formula	space group	method	result
Cs2PbO2	P21/c	r²SCAN+rVV10	mass per unit volume 6.10 g/cm³; E_hull (compound itself excluded from the hull) 26 meV/atom; E_coh 3.48 eV per atom
Y₃O₄Br	Cmcm	DFT-r2SCAN	net magnetic moment μ 0.0 μB per atom
SnGaIr	Cmce	DFT-r2SCAN	mass per unit volume 11.35 g/cm³; E_coh 4.64 eV per atom; total density of states (TDOS) at EF 0.441 per eV per atom
4H-GaN epilayer (10 µm, 1E16 cm⁻³ doping)	-	Quantum ESPRESSO (PBE)	breakdown voltage 1040 V; log₁₀ J_tun at breakdown -0.0324 A/cm²; hole ionisation threshold energy 2.88 eV